crystal, symmetry, system, theory, remark, result
LiLuRhSb, F-43m, -, HLE16, -, computed smallest direct gap 0.480 eV
Al3Ag7, C2/m, applied [001]–[010] shear of +1.5%, EAM (force field), -, energy relative to the unstrained cell 0.512 meV/atom; shear stress 0.649 GPa
AlCo3Ni3Ru, R3m, -, PBEsol, -, density of states within about 0.2 eV of the Fermi level 1.468 states/eV per atom; spin polarisation near the Fermi level -37.43 %; largest spin moment on one atom 1.508 μB
Cu3PtCo3, R3m, -, SevenNet-l3i5 (machine-learned potential), -, volume 12.3 Å³ per atom
MnRb2I6, Fm-3m, at the lattice parameters of K2MnI6, HSEsol, -, magnetic moment 0.34 μB per atom
C12H12S4, P21/c, P = 4 GPa, r²SCAN+D3(BJ), -, electron effective mass 5.32 electron masses
CdBeSn4Pb2Te8, Fmmm, -, PET-MAD-S 1.6 (machine-learned potential), -, volume 31.3 Å³ per atom
CS2, P42/mnm, -, r²SCAN+D3(BJ), doubtful, electron effective mass 1.51 electron masses
Fe2Pt5Zn, I4/mmm, -, MACE-MPA-0 (machine-learned potential), -, volume 14.6 Å³ per atom
AgGdOSe, P4/nmm, -, DSH, -, magnetic moment 1.75 μB per atom
Ag8ZrHf, C2/m, -, PET-MAD-S 1.6 (machine-learned potential), -, lowest optical phonon at the zone centre (negative if imaginary) 61.48 cm⁻¹
SnZrO4, P-421m, -, HSE06, -, density 6.093 g/cm³; mean distance to the nearest neighbour 2.070 Å
Zr6CN4O, C2, "+3% equibiaxial strain in (001), other strain components zero", r2SCAN, -, "density of states within about 0.4 eV of the Fermi level 0.304 states/eV per atom; energy relative to the unstrained cell 36.51 meV/atom; mean in-plane stress, positive in tension 14.87 GPa"
ZnAu4Hf, C2/m, -, MACE-MPA-0 (machine-learned potential), -, bulk modulus 142 GPa
Ge2Ga2Se5, P-3m1, -, vdW-DF-C09, -, volume 22.0 Å³ per atom
AlSnZnZr, Pmmm, -, LDA, -, transverse speed of sound in a polycrystal 2.670 km/s; elastic Debye temperature 340.4 K
V4C2AsSe, P-6m2, -, GAM, -, density of states within about 0.2 eV of the Fermi level 0.751 states/eV per atom
InRuTaSc, P4mm, -, PET-MAD-S 1.6 (machine-learned potential), -, elastic constant C44 49.28 GPa; Poisson's ratio (Hill average) 0.280; longitudinal speed of sound in a polycrystal 4.285 km/s; transverse speed of sound in a polycrystal 2.370 km/s; elastic Debye temperature 295.8 K
Pu2Pt2Ge, P4/mbm, -, HSE06, not the ground state; doubtful: the cell isn't fully relaxed, volume 22.2 Å³ per atom
SiO2, Ama2, -, r2SCAN, -, hole mass (harmonic mean over directions) 4.206 m_e
InAu3Ag2, C2, -, SevenNet-0 (machine-learned potential), -, formation energy -0.12 eV per atom
TiRuNi2Ge2, P4mm, -, PET-OMat-S (machine-learned potential), -, volume 13.7 Å³ per atom
C6H5I2N, P212121, "+2% biaxial strain in the (010) plane, other dimensions held", HSE06+D3(BJ), -, computed smallest direct gap 3.811 eV
CaSrB4C4, P4/mcc, -, r2SCAN, -, electron effective mass 0.75 electron masses